First-principles data

At the r²SCAN+rVV10 level, the reaction MoO2(acac)* + H2 → MoHO2* + Hacac on β-Si3N4(0001) with 6.0 OH and 6.0 NH per nm², carrying the product of O-H* + MoO2(acac)2 → O-MoO2(acac)* + Hacac (1.50 nm² supercell) (remark: not checked against measurements; the slab has a lower form) shows a barrier height measured from the adsorbed state of 1.27 eV, a transition-state energy referenced to the reactants at infinite separation of 1.23 eV, a ΔE_rxn (separated reactants → adsorbed products) of 0.93 eV, a ΔE_rxn (separated reactants → separated products) of 1.88 eV and a desorption energy of the gaseous by-product of 0.95 eV.
According to HSE06-D3//r²SCAN+rVV10, EtOH adsorbed on hydroxylated monoclinic HfO2(-111), with 2.3 terminal OH, 2.3 bridging OH and 2.3 H2O per nm² (coverage 0.76 per nm², intact) (remark: not checked against measurements) has an adsorption energy (negative if bound) of -1.19 eV.
At the optB88-vdW//rev-vdW-DF2 level, the reaction Al(iPr-amd)* → Al* + iPr-amd* on Al-terminated θ-CuAl2(001) (iPr-amd: N,N'-diisopropylacetamidinate) (remark: the same calculation in rev-vdW-DF2 missed its lab check; no saddle, as the path falls straight to the products) shows an Ea along the proposed path (from the adsorbed reactant) of 0.39 eV.
According to r²SCAN+rVV10, the reaction SiHCl3(g) → SiHCl2* + Cl* (dissociative adsorption; SiHCl2 goes to the Si atom and Cl to the Sb atom) at the two atoms of one dimer (bare Si and bare Sb) on otherwise H-covered Si(001)-2×1 (2.36 nm² cell) (remark: not checked against measurements; other bonds change too; the surface rearranged as it relaxed) has a reaction energy relative to the separated reactants of -0.05 eV.
At the PBEsol on r²SCAN geometries level, shear displacement of 1/6[11-2] across the (111) slip plane in gallium phosphide (No. 216) (glide-set plane, n-type with a carrier density of 10×10²⁰ cm^-3) (remark: not checked against measurements) shows an unstable stacking fault energy γ_usf with relaxation only normal to the slip plane of 1371 mJ/m² and a generalized stacking fault energy (GSFE) at the end of the slip path, relaxed only normal to the fault plane of 25.1 mJ/m².
At the RPBE level, the MnP-type NiSi(010) / 4 atomic planes of hcp Ru(0001) / MnP-type NiSi(010) junction (bottom-up layer order, 3:13:3 surface meshes in the common cell, largest strain 2.8%, in-plane misorientation of close-packed rows 3° between layers 1 and 2 and 3° between layers 2 and 3) (remark: the same calculation in r2SCAN missed its lab check; an idealized interface; a lower structure may exist) shows an interfacial work of adhesion between Ru and the overlying NiSi of 3.48 J m-2.
At the G0W0@r²SCAN + r²SCAN relaxation energies level, copper at an interstitial site (Cu_i) in zinc blende boron nitride (remark: a lower state may be missing; less sure for a partly filled d or f shell; the host's gap may be too narrow; not converged with the cell's size; not checked against measurements) shows a (+2/+1) thermodynamic transition level above the valence band edge of 0.16 eV.
At the harmonic transition-state theory on rev-vdW-DF2 level, the formation of SiH3SiH2* and SiH3* from Si3H8* on the Ni/Si-terminated (111) facet of NiSi already carrying 2.6 Si adatoms per nm² (surface cell area 1.16 nm²) (remark: this method missed its lab check on clean surfaces' barriers; DFT didn't follow the whole path) shows a log10 of the forward rate coefficient in s⁻¹ at 200 °C of 5.1, a log10 of the forward rate coefficient in s⁻¹ at 300 °C of 6.0, a log10 of the forward rate coefficient in s⁻¹ at 400 °C of 6.7, a log10 of the reverse rate coefficient in s⁻¹ per surface site at 300 °C, for unit coverages of the reacting species of -2.2 and a common logarithm of the reaction probability per molecule striking the surface from the gas at 300 °C of -6.1.
At the transition-state theory on HSE06-D3(BJ)//r²SCAN+rVV10 level, the reaction O-H* + MoO2Cl2 → O-MoO2Cl* + HCl (first ligand exchange) on Ge(100)-(2×1) with each dimer carrying OH on one atom and H on the other, OH always on the same side of the row (1.28 nm² surface cell) (remark: r2SCAN+rVV10 missed its lab check on barriers) shows a base-10 logarithm of the per-site rate (s⁻¹, per free site) of barrier crossing from the gas at 1 Torr and 400 °C of 4.4, a log₁₀ of the first-order rate constant for reaction from the adsorbed state, in s⁻¹, at 100 °C of 4.6, a log₁₀ of the first-order rate constant for reaction from the adsorbed state, in s⁻¹, at 200 °C of 6.3, a log₁₀ of the first-order rate constant for reaction from the adsorbed state, in s⁻¹, at 300 °C of 7.5 and a log₁₀ of the first-order rate constant for reaction from the adsorbed state, in s⁻¹, at 400 °C of 8.3.
At the ωB97M-V//r²SCAN+rVV10 level, the reaction HfBr2* + F* + HBr(g) → HfBr3* + HF(g) at the added Hf atom (originally bonded to 6 F) on HfF4(100) with one added HfF4 unit (1.52 nm² cell) (remark: not checked against measurements) shows a ligand uptake energy (negative = exothermic) of 0.28 eV.
At the HSE06+rVV10 on r²SCAN+rVV10 geometries level, single Al atom on freestanding pristine monolayer 1H-MoTe2 (remark: not checked against measurements; a trap on the path costs more to leave) shows an energy barrier for passing through the monolayer from the landing site of 1.64 eV.
According to ωB97X-D3(BJ), the gas-phase reaction Ni(CH2CHCH2)2 + N2H4 → Ni(CH2CHCH2)(NH2NH) + CH3CHCH2 has a ΔS‡(298 K, 1 bar) relative to separated reactants on the singlet surface of -153.8 J/(mol K) and a ZPE correction to the singlet barrier height measured from the isolated reactants of -8.4 kJ mol⁻¹.
According to r²SCAN ΔSCF on r²SCAN+rVV10 geometries, a surface Si atom (bonded to 3 Si, and to O of the adsorbate; 0.1 Å above the adsorbate-free surface's top heavy atom) beside reacted acetylacetone (enol) (turned into C5H9O2 (with H from the slab, on Si)) on Si(110) slab with every first-layer Si singly terminated by H (adsorbate coverage of 0.80 per nm²) (remark: other products may be lower) has an EB(Si 2p3/2) (adsorbate-free surface E_vac = 0, calibrated to one experimental line) of 104.73 eV, a Si 2p3/2 BE shift from the substrate signal of 0.85 eV, a Si 2p3/2 BE shift from the substrate line (initial-state part only) of 0.47 eV and a core-hole screening contribution to the Si 2p3/2 BE shift relative to the substrate signal of 0.38 eV.
According to r²SCAN+rVV10, a surface Zn atom (bonded to 3 O, and to Cl of the adsorbate; 1.5 Å below the adsorbate-free surface's top heavy atom; one of 2 alike) beside reacted SiMe3Cl (split into C3H9Si (on O) and Cl (on Zn)) on bare amorphous InGaZnO4 (coverage 0.86 per nm²) (remark: one small patch, and a learned potential made the glass; other products may be lower) has a minimum bond distance r_min(Zn–O) of 1.90 Å, a largest bond length d(Zn–O) of 2.04 Å and a Zn–Cl bond length to the adsorbate of 2.29 Å.
According to r²SCAN-D4//ωB97X-D3(BJ), the gas-phase dissociative electron attachment e⁻ + HNsBu2 → CH3CH2CH(CH3)NH⁻ + CH3CHCH2CH3 (parent molecule: di-sec-butylamine) (remark: not checked against measurements) has a thermochemical threshold at 0 K of 2.32 eV.
At the RPBE ΔSCF on r²SCAN+rVV10 geometries level, an F atom (in F4Mo; bonded to Mo) of reacted MoF6 (split into F4Mo (on W) and 2 × F (on W)) on pristine W(110) (adsorbate coverage of 0.88 per nm²) (remark: not checked against measurements; other products may be lower) shows a ΔBE(F 1s) vs. F bonded to Mo in MoF6(g) (adsorbate-free surface work function Φ added) of -4.53 eV.
At the HSE06 level, oxygen incorporated on the arsenic sublattice (O_As) in B3 aluminum arsenide (lowest-energy configuration for each charge state) (remark: not checked against measurements) shows a variation in defect formation energy with Fermi level at the top of the valence band, charge state +1, isotropic volume change of -1.5% of -144 meV, a variation in defect formation energy with Fermi level at the top of the valence band, charge state +1, isotropic volume change of +1.5% of 135 meV, a formation energy relative to the unstrained crystal at -2% biaxial strain in the (001) plane, most stable orientation, defect charge +1, Fermi energy at the valence band edge of -145 meV, a formation energy relative to the unstrained crystal at +2% biaxial strain in the (001) plane, most stable orientation, defect charge +1, Fermi energy at the valence band edge of 298 meV, an E_form(ε = -1%) − E_form(ε = 0), uniaxial σ ∥ [110], q = +1, EF = EV, lowest-energy orientation of -32 meV and an E_form(ε = +1%) − E_form(ε = 0), uniaxial σ ∥ [110], q = +1, EF = EV, lowest-energy orientation of 30 meV.
According to PBE0-D3(BJ), gaseous Si(NMe2)3(OPh) has a Si-N internuclear separation (center-ligand) of 1.708 Å, a Si-O internuclear separation (center-ligand) of 1.666 Å, a partial charge on the central Si from IAO population analysis of 1.57 e and a Q_Bader of the central Si of 3.18 e.
At the optB88-vdW//r²SCAN+rVV10 level, the reaction [C4H10O3P]H* + MoCl5 → [C4H10O3P]MoCl4* + HCl at a full inhibitor layer of butylphosphonic acid (bound by BuPO3H2 + OH* → PC4H10O3* + H2O; 4.5 per nm²), less one molecule per cell, on hydroxylated m-ZrO2(-111) with 4.5 bridging OH/nm² (1.33 nm² supercell) (remark: not checked against measurements; an unconfirmed saddle; the reference layer relaxed to a lower form) shows a transition-state energy referenced to the reactants at infinite separation of -0.01 eV and a barrier height measured from the adsorbed state of 0.90 eV.
According to ωB97M-V//ωB97X-D3(BJ), the PFCl⁺ + Cl + 2e⁻ channel in electron ionization of gaseous PFCl2 (remark: not checked against measurements) has a thermochemical threshold at 0 K of 12.11 eV.
According to HSE06-D3(BJ)//r²SCAN+rVV10 with a ωB97M-V cluster correction, the etch step (*Ge)(*Si)GeCl2 + HCl(g) → (*Si)GeCl3 + *GeH (HCl breaking the Ge-Ge back bond; once the site has reacted with 1 HCl) on Si0.5Ge0.5(100)-(2×1), with one Cl on each dimer atom (at the Ge that starts bonded to Cl at 2.17, Cl at 2.18, Si at 2.41 and Ge at 2.45 Å, whose 2.45 Å bond breaks, 1.22 nm² cell) (remark: r2SCAN+rVV10 missed its lab check on barriers; includes the strain of a crowded layer; one random arrangement of the alloy) has a barrier height ΔE‡ above the adsorbed pre-reaction complex of 2.22 eV, a ΔE‡ measured from the separated reactants of 2.04 eV, a reverse barrier of 2.00 eV and an overall forward barrier (maximum energy rise between any two states in reaction order) of 2.22 eV.
At the r²SCAN + Boltzmann transport with a constant relaxation time level, NbSrO3 (No. 62) (r2SCAN-relaxed structure, a < c < b) (remark: this method missed its lab check on Hall coefficients for a constant mean free path) shows an ordinary Hall coefficient R0 at 295 K in a weak field parallel to a (negative for electron-like carriers) of -3.03 ×10⁻¹⁰ m³/C, an ordinary low-field Hall coefficient RH for B ∥ b at 295 K (negative for electrons) of -2.93 ×10⁻¹⁰ m³/C, a weak-field ordinary Hall constant at 295 K for a c-axis field (positive if hole-like) of -3.00 ×10⁻¹⁰ m³/C and a direction-averaged ordinary low-field Hall coefficient RH at 295 K (negative for electrons) of -2.99 ×10⁻¹⁰ m³/C.
According to r²SCAN-D4/SMD//B3LYP-D4 with no outer waters, the aqueous conversion of [Ca(NH2OH)(H2O)7]²⁺ (square antiprismatic, singlet, ligand bound by 1 O on N, protonated at amine N) to [Ca(NH2OH)(H2O)8]²⁺ (tricapped trigonal prismatic, singlet, ligand bound by 1 amine N, protonated at O on N) (balanced by liquid water; ligand, in any protonation state: hydroxylamine) (remark: not checked against measurements) has a standard Gibbs free energy change at 25 °C of 16.0 kJ mol⁻¹.
At the r2SCAN level, the hcp Ru(0001) / 7 atomic planes of Ta-terminated rock-salt TaN(111) / 3 atomic planes of hcp Ru(0001) / fcc Cu(111) junction (listed from the bottom up, matched at 12:9:12:13 surface cells, strained by up to 1.4%, each crystal's close-packed rows turned from the last one's by 30° then 30° then 16°) (remark: an idealized interface; a lower structure may exist) shows an interlayer spacing (between the TaN and the Ru) of 2.25 Å, a shortest N-Ru distance (between the TaN and the Ru) of 3.68 Å and a shortest Ta-Ru distance (between the TaN and the Ru) of 2.48 Å.
At the LAK on r²SCAN geometries level, an O atom (bonded to 4 In and 1 Ga; 3.43 Å from the defect) at interstitial H (charge +1; as a hydroxyl; nearest metals In at 2.6 Å, In at 2.7 Å, In at 2.8 Å, Ga at 2.9 Å and In at 3.5 Å) in a-InGaO (In:Ga = 3:1) (remark: such values missed their lab check; a learned potential made the glass) shows a C_Q(¹⁷O) of 2.15 MHz.
At the r²SCAN+rVV10//rev-vdW-DF2 level, the reaction Ti(CH3CH(CH3)O)3N* → Ti(CH3CH(CH3)O)3* + N* on N/Ti-terminated TiN(100) (remark: this method puts whole depositions too far uphill) shows a reaction energy with each species adsorbed separately of 2.79 eV.
At the HSE06-D3(BJ)//r²SCAN+rVV10 level, the reaction O-AlMe2* + N2O → O-AlMe(OMe)* + N2 (oxidant's insertion; following O-H* + AlMe3 → O-AlMe2* + CH4; the grafted Al is bonded to one O and one OH of the surface) on SiO2(101) surface (α-cristobalite) bearing 4.9 OH/nm² as single silanols (1.63 nm² surface cell) (remark: not checked against measurements) shows a ΔE‡ (from the adsorbed state) of 1.99 eV, an apparent barrier referenced to separated reactants of 1.69 eV, a reverse barrier height with respect to the products in their adsorbed state of 5.48 eV and an overall energy barrier including desorption (largest rise from any state to a later one) of 1.99 eV.
At the r²SCAN+rVV10 level, a free-standing (001) film of 6 cation layers cut from monoclinic (P21/c) Hf0.5Zr0.5O2 (Hf and Zr in alternate planes, with 4 H2O taken up on each face per 27 Å² cell) (remark: not checked against measurements; some molecules are loosely bound and turn easily; sensitive to the arrangement of H) shows a vacuum-level difference ΔE_vac between the two sides (absolute value) of 1.43 eV and a shift in bulk-based ionization potential from the bare-slab value (averaged over both surfaces) of -1.63 eV.
According to r²SCAN-D4/SMD//B3LYP-D4, the aqueous cleavage of the Si-O bond of Si(OH)-O at a corner of the cage Si4O6, whose other corners bear H (a cluster model of SiO2) by acid hydrolysis with H3O⁺ (1 M etchant, 3 more waters treated explicitly, associative channel) (remark: this method missed its lab check; probably too high, as the hydronium must stay beside the bond) has an effective activation Gibbs energy at 25 °C (maximum rise above the lowest preceding minimum, reactants included) of 66.5 kJ mol⁻¹ and a base-10 logarithm of the per-bond Eyring rate in s⁻¹ at 25 °C and an etchant concentration of 1 mol L⁻¹ of 1.1.
At the harmonic transition-state theory on optB88-vdW//rev-vdW-DF2 level, the reaction Ru(acac)2(CO)2* → Ru(CH3C(O)CHC(CH2)O)(acac)(CO)2* + H* on Ru(0001) precovered with 7.5 H per nm² (1.59 nm² cell, acac: acetylacetonate) (remark: the same calculation in rev-vdW-DF2 missed its lab check on clean surfaces' barriers; any barrier to entering the layer is left out; may be too fast, as any rise to the separated fragments isn't counted) shows a log10(sr) at 300 °C, with sr the reactive sticking coefficient without blocking by the layer of 0.0.
According to r2SCAN, wurtzite ZnO alloyed with Be at 8.33% of the cation sites (zero external stress, single Zn44Be4O48 SQS cell, concerted ferroelectric switching via layered hexagonal geometry) (remark: the same calculation in r2SCAN+rVV10 missed its lab check; real films switch at far lower fields) has a theoretical intrinsic coercivity from the steepest slope of the polarization-reversal path, forward of 22.2 MV/cm and an intrinsic coercive field for backward switching, from the steepest slope of the energy path of 22.0 MV/cm.
At the rev-vdW-DF2 level, the H-transfer step from adsorbed CH3N(CH2)CH3 to the Ir(111) surface, CH3N(CH2)CH3* → CH3N(CH)CH3* + H* (remark: not checked against measurements) shows a reaction energy with each species adsorbed separately of -0.26 eV.